Simulation summary

According to vdW-DF-C09, rhombohedral BaMgSn$_2$O$_6$ [#146] (remark: doubtful: it includes the strain energy of another functional's geometry) has a formation enthalpy of -2.3 eV atom⁻¹.
At the MACE-MPA-0 (machine-learned potential) level, SrSc2ZrO6 [P4/mmm] shows a formation enthalpy of -3.0 eV atom⁻¹.
At the HSE06 level, rhombohedral Li$_3$SbSSe$_3$ [#160] shows a formation enthalpy of -0.8 eV atom⁻¹.
According to rMS-RPBEl, monoclinic PdPt$_3$Si$_4$ [#9] (remark: doubtful: it includes the strain energy of another functional's geometry) has a formation enthalpy of -0.7 eV atom⁻¹.
According to r2SCAN, hexagonal SrIr$_2$In$_9$ [#191] has a formation enthalpy of -0.3 eV atom⁻¹.
According to r2SCAN, monoclinic Sc$_3$SbO$_3$ [#12] (remark: doubtful: it includes the strain energy of another functional's geometry) has a formation enthalpy of -3.0 eV atom⁻¹.
At the PBEsol level, K2CaZrSe4 [P2/m] shows a formation enthalpy of -1.5 eV atom⁻¹.
At the PET-MAD-S 1.6+D3(BJ) (machine-learned potential) level, Sr2MgBr6 [C2/m] shows a formation enthalpy of -2.4 eV atom⁻¹.
According to r2SCAN, the beryllium iridium zinc oxide Be2IrZnO6 [R-3, #148] has a formation enthalpy of -1.7 eV atom⁻¹.
According to r2SCAN, Cu2CoSiTe4 [I-42m] (remark: not the ground state) has a formation enthalpy of -0.1 eV atom⁻¹.
At the SevenNet-0 (machine-learned potential) level, Hf15Co [Cmmm] shows a formation enthalpy of 0.0 eV atom⁻¹.
At the HSE06 level, monoclinic Co$_3$RuNi$_4$Si$_4$ [#8] (remark: doubtful: it includes the strain energy of another functional's geometry) shows a formation enthalpy of -0.5 eV atom⁻¹.